compound & space group & system & method & remark & result & observed \\
\hline
fluorite calcium difluoride & - & interstitial Ru atom ($\mathrm{Ru_{i}}$) & r2SCAN with HSE06 band edges & a lower state may be missing; less sure for a partly filled d or f shell; a charge may not be stable; an unsure finite-size correction; the host's gap may be too narrow & (3−/4−) transition level above the valence band 9.25 eV; (3−/4−) transition level below the conduction band 0.19 eV & - \\
free-standing 2H-MoS$_{2}$ monolayer containing Cr_Mo beside V_S & - & - & r2SCAN+rVV10 with spin–orbit coupling & such values missed their lab check & (1+/0) donor level above the valence band -0.10 eV; (1+/0) donor level below the conduction band 1.83 eV; position of the +1/0 defect transition level relative to E$_{vac}$ -6.22 eV; (0/1−) acceptor level above the valence band 1.02 eV; (0/1−) acceptor level below the conduction band 0.71 eV; position of the 0/-1 defect transition level relative to E$_{vac}$ -5.11 eV & - \\
α-AlF3 & R-3c & Mo on Al's site & G0W0 from r2SCAN + r2SCAN relaxation energies & less sure for a partly filled d or f shell; an unsure finite-size correction; the carriers may be the host's own; a charge may not be stable; the host's gap may be too narrow; a doubtful quasiparticle; not converged with the cell's size; not checked against measurements & (3+/2+) triple donor level above the valence band 1.94 eV & - \\
1T-PtSe$_{2}$ (monolayer, free-standing), defect: Sb adatom & - & - & dielectric-dependent range-separated hybrid r2SCAN & such values missed their lab check & (1+/0) donor level above the valence band 0.71 eV; (1+/0) donor level below the conduction band 1.76 eV; position of the +1/0 defect transition level relative to E$_{vac}$ -5.73 eV; (0/1−) acceptor level above the valence band 1.28 eV; (0/1−) acceptor level below the conduction band 1.19 eV; position of the 0/-1 defect transition level relative to E$_{vac}$ -5.16 eV & - \\
substitutional nitrogen impurity (N_O) in amorphous In-Ga-Zn-O of composition In:Ga:Zn = 2:1:1 & - & on a fourfold-coordinated O site with Zn (1.99, 2.02 Å) and In (2.15, 2.17 Å) neighbors in the defect-free host & HSE06 & a learned potential made the glass; not checked against measurements, and a related check on crystals missed; one site in one model & (1+/1−) transition level above the valence band 1.14 eV & - \\
Re_W point defect in suspended monolayer 2H-WSe$_{2}$ & - & - & r2SCAN+rVV10 & such values missed their lab check & (1+/0) donor level above the valence band 1.02 eV; (1+/0) donor level below the conduction band 0.68 eV; position of the +1/0 defect transition level relative to E$_{vac}$ -4.33 eV; (0/1−) acceptor level above the valence band 1.77 eV; (0/1−) acceptor level below the conduction band -0.06 eV; position of the 0/-1 defect transition level relative to E$_{vac}$ -3.58 eV & - \\
anatase TiO2 & I41/amd & Ru on Ti's site & HSE06 & less sure for a partly filled d or f shell; the host's gap is unsure & (4+/3+) transition level above the valence band 0.43 eV; (4+/3+) transition level below the conduction band 3.26 eV; (1+/0) donor level above the valence band 2.29 eV; (1+/0) donor level below the conduction band 1.40 eV; (0/1−) acceptor level above the valence band 3.05 eV; (0/1−) acceptor level below the conduction band 0.63 eV & - \\
diamond cubic Si & Fd-3m & O on Si's site, in its lowest form at each charge & r2SCAN & - & (0/1−) acceptor level above the valence band 0.64 eV; pressure coefficient of the (0/-1) charge transition level with respect to the valence band edge 13 meV/GPa; d(E$_{C}$ − E$_{T}$)/dp, 0/-1 level -30 meV/GPa & Si (Fd-3m): defect level above the valence band = 0.03 eV (for O, acceptor) \\
1T-HfSe$_{2}$ (monolayer, free-standing), defect: Hf adatom & - & - & r2SCAN+rVV10 with spin–orbit coupling & such values missed their lab check & (2+/1+) double donor level above the valence band 0.15 eV; (2+/1+) double donor level below the conduction band 0.63 eV; position of the +2/+1 defect transition level relative to E$_{vac}$ -5.56 eV; (1+/0) donor level above the valence band 0.32 eV; (1+/0) donor level below the conduction band 0.46 eV; position of the +1/0 defect transition level relative to E$_{vac}$ -5.39 eV & - \\
substitutional C on the Se site of freestanding single-layer Janus MoSSe (2H phase) & - & - & dielectric-dependent range-separated hybrid r2SCAN & such values missed their lab check & (0/1−) acceptor level above the valence band 1.65 eV; (0/1−) acceptor level below the conduction band 0.94 eV; position of the 0/-1 defect transition level relative to E$_{vac}$ -4.68 eV & - \\
free-standing 2H-WS$_{2}$ monolayer containing Cr_W beside V_S & - & - & r2SCAN+rVV10 with spin–orbit coupling & such values missed their lab check & (1−/2−) double acceptor level above the valence band 2.46 eV; (1−/2−) double acceptor level below the conduction band -0.75 eV; position of the -1/-2 defect transition level relative to E$_{vac}$ -3.26 eV & - \\
ordered In$_{0.75}$Al$_{0.25}$As & P-43m & interstitial Si atom ($\mathrm{Si_{i}}$), alloy with an ordered atomic arrangement & HSE06 + a hydrogenic model with r2SCAN's band mass & a lower state may be missing; spin-orbit coupling matters here, and is left out; this method missed its lab check & (2+/1+) double donor level above the valence band 1.01 eV; (2+/1+) double donor level below the conduction band 0.02 eV; (1+/0) donor level above the valence band 1.04 eV; (1+/0) donor level below the conduction band 0.00 eV & - \\